DFT results

Within DFT-HSE06, an Al atom (bonded to 1 H at 1.65 Å and 3 O at 1.71 to 1.74 Å; bonded to the added H; 2.3 Å into the amorphous Al2O3 from the interface) at an O vacancy with added 2 H (charge +2; 3.0 Å into the amorphous Al2O3 from the interface) in a stack of amorphous Al$_2$O$_3$/amorphous SiO$_2$ heterostructure (remark: one small model of the interface) is found to have an aluminum partial atomic charge (IAO scheme, ground state) of 1.25 e.